First-principles data

Calculations on FeTiF6 (Immm) with HSE06 yield a largest absolute integrated magnetization in any Fe atomic sphere of 3.51 μB.
Calculations on Ba2YNbO6 (Pn-3) with r2SCAN yield an oxygen 2p occupation number per atom of 5.1 and an O 2p-band center vs. VBM (occupied states) of -1.66 eV.
With r2SCAN+rVV10 shifted to the HSE06 gap, we obtain for Ag2CdSiTe2Se2 (C2) a principal index of refraction at λ = 589 nm with vibration direction 8° from c of 3.08, an index of refraction along b at a wavelength of 589 nm of 3.11 and a refractive index at 589 nm for light polarized almost perpendicular to the bc plane of 3.26.
With r2SCAN, we obtain for YZrCo6B4 (Pmmm) an average atomic basin volume of yttrium from Bader analysis of 13.0 Å³, an average atomic basin volume of zirconium from Bader analysis of 12.7 Å³, an average atomic basin volume of cobalt from Bader analysis of 11.1 Å³ and an average atomic basin volume of boron from Bader analysis of 8.3 Å³.
Calculations on Ba5Dy8Zn4O21 (I4/m) with r2SCAN yield an oxygen 2p occupation number per atom of 5.1 and an O 2p-band center vs. VBM (occupied states) of -1.90 eV.
Calculations on BaAgCoF6 (P1) with r2SCAN+U yield a C24 of -2.9 GPa, a C25 of 4.4 GPa, a C26 of 1.1 GPa, a C34 of -3.5 GPa, a C35 of -2.9 GPa and a C36 of -1.1 GPa.
With r2SCAN, we obtain for Sc5Ir4Sn (P4/mmm) an electronic density of states at the Fermi level N(E_F) of 0.24 per eV per atom.
With r2SCAN+U, we obtain for SmFeGe2O7 (P2_1/c) a C11 of 184 GPa, a C12 of 81.5 GPa, a C13 of 104 GPa, a C22 of 293 GPa, a C23 of 108 GPa and a C33 of 233 GPa.